Simulation summary

Calculations on the beryllium–hydrogen complex (Be_Ga–H_i) in β-Ga2O3 (charge +1, at a 4-fold site of Ga, C1 symmetry, atom: the defect's H, with 1 O as neighbours) with r2SCAN meta-GGA yield an EZP(H) − EZP(D) in the harmonic approximation of 90 meV.